Calculated properties

* orthorhombic Au$_{2}$MgSr$_{6}$ (space group Immm): r2SCAN magnetic moment 0.00 μB per atom
* orthorhombic BCsNa$_{2}$O$_{11}$P$_{2}$Y$_{2}$ (space group Cmcm): r2SCAN B NQCC (absolute value) 2.54 MHz, highest B NQR frequency 1.27 MHz, principal EFG component V$_{zz}$ at the P site 0.68 ×10²¹ V/m², P quadrupolar asymmetry parameter η$_{Q}$ 0.84